First-principles data

crystal & space group & theory & remark & energy of mixing from Ag2Ga2SeTe3 and Ag2In2SeTe3 in the C2 structure [meV/atom] \\
\hline
GaInAg$_2$SeTe$_3$ & P1 & PBEsol+D3(BJ) & doubtful: it includes the strain energy of another functional's geometry & 1.342 \\